DFT results

SnRh₃Ge₂(112̄1) surface (P6/mmm) | LDA | surface energy: 1.5 J/m²
Ta₁₆Ca₇TeO₄₈ (I4̄2m) | r²SCANh | atomic volume: 13 Å3/atom
Pd₂K (Cmcm) | r2SCAN | elastic shear modulus: 21 GPa | Young modulus: 56 GPa
Nb₂Ca₇O₁₂(101̄0) surface (R32) | r2SCAN | surface energy: 1.2 J/m²
RhEr₂Si₃ (P6₃/mmc), neutral Er vacancy | r²SCAN+rVV10 (remark: 4f moments left out) | ΔM_tot per vacancy: 0.00 μB
NH4CdCl3-type strontium hafnium selenide | HSE06 | computed direct gap Eg^dir: 1.78 eV | computed Eg (with SOC): 1.58 eV
AlSc₂Rb₃F₁₂ (P1̄) | r2SCAN | atomic volume: 16 Å3/atom
scheelite hafnium germanate, ion: H, by: interstitial, directions: 3 | a search for hops corrected in HSE06 (with a learned potential, which alone relaxed some or all structures) | Em (H_i, 3D, HSE06): 0.56 eV
RuIr3Sn8 (Pm-3m) | r2SCAN | ΔEf: -0.2 eV/atom
RhInNiMgO₆ (R3) | r2SCAN | ΔEf: -1.5 eV/atom
AlGaSr₂ (R3m) | r2SCAN | density ρ: 3.18 g/cc | E_compound − E_competing phases: 9 meV per atom | cohesive energy: 2.88 eV/atom | D(EF): 0.35 per eV per atom
WVBiO₇(001) surface (P1̄) | HSE06, as a correction to r²SCAN+rVV10 | HSE06-calculated ionization energy (IE): 10.03 eV | electron affinity χ calculated with HSE06: 6.94 eV
Sc₂CuSr₂BaLiO₅Te₂ (I4̄m2) | r2SCAN | total magnetic moment per atom: 0.0 Bohr magnetons per atom
Na2LiTi3As3 (P63/mcm) | r2SCAN | atomic volume: 17 Å3/atom
MgBeAl2Si2N6 (Cm) | r2SCAN | density ρ: 3.23 g/cc | E_compound − E_competing phases: 34 meV per atom | cohesive energy: 5.66 eV/atom
Sc₂CdS₄ thiospinel(100) surface | r2SCAN | surface energy: 0.7 J/m²
ReCu₂Br₆ (P2₁/c) | r²SCAN+rVV10 | elastic shear modulus: 17 GPa | Young modulus: 44 GPa
MoSc₃O₇ (C222₁) | r²SCAN+U | ΔEf: -3.3 eV/atom
Ba2Nb2O7 (Cmc21), (010) surface | r²SCAN+rVV10 | surface energy: 0.5 J/m²
MnNi2Sn2 (P-3m1), (0001) surface | r2SCAN | r²SCAN ΔE_ads(O): 0.80 eV
thortveitite-type magnesium diarsenate | r2SCAN | density ρ: 3.97 g/cc | E_compound − E_competing phases: -3 meV per atom | cohesive energy: 4.69 eV/atom; vs observed: density = 4.004 g/cm³ (thortveitite type, X-ray density)
Ga₂MgTe₄ (Pc) | r2SCAN | incompressibility: 28 GPa
AlCu₅NiKAs₂ (R3m) | r2SCAN | ECS flatness: 1.64 | Wulff area ratio A_{hkl}/A_total for the dominant form: 40 % | average surface energy γ_avg of the Wulff particle: 0.77 J/m² | formation energy E_f of 5 nm NPs: -0.153 eV/atom | equilibrium morphology sphericity: 0.88
ZrCaK₂Te₄ (P2/m) | r²SCAN+rVV10 | total magnetic moment per atom: 0.0 Bohr magnetons per atom